DFT results

According to PBEsol on HSE06 geometries, a defect pair of a La substitutional on Hf and an In substitutional on Hf in monoclinic hafnium oxide (P2₁/c) (charge -1, spin 1/2, about C1 symmetry, nucleus: La with 7 O at 2.24 to 2.48 Å, part of the defect, 4.42 Å from the atom with the most spin) (remark: this charge is never the stable one) has a Voronoi atomic spin population ρ of 0.028 electrons.
At the PBEsol on HSE06 geometries level, a defect pair of Si on the C site and a B substitutional on C in 4H-silicon carbide (4H polytype, charge 0, spin 1/2, on the quasi-cubic site of C and the quasi-cubic site of C, about C1 symmetry, nucleus: Si with 3 C at 1.87 to 1.88 Å and 1 Si at 2.20 Å, 4.91 Å from the atom with the most spin) shows a Voronoi atomic spin population ρ of 0.057 electrons.